DFT results

Compound	Symmetry	System	Theory	Result
A15 V3Pd	Pm-3n, no. 223	Ga_Pd defect, Ga doping level: 12.5%	r2SCAN	unit-cell parameter a 4.776 Å; average bond length at the dopant site (12 nearest neighbors) 2.629 Å; change in cell volume per atom -0.343 %
SnGeBi2Se5	Cm, no. 8	-	r2SCAN	unit-cell parameter a 13.30 Å; unit cell dimension b 5.871 Å; unit-cell parameter c 9.390 Å